Calculated properties

1. a free-standing (110) film of 6 cation layers cut from rutile (P42/mnm) TiO2, 2×1 cell, bare, doped with 1 La for Ti and 1 F for O per 38 Å² cell, dopants in the outermost cation layer: r2SCAN+rVV10 (remark: not checked against measurements) shortest La–F distance 3.19 Å, mean change of the bond vectors well away from the dopants 0.00 Å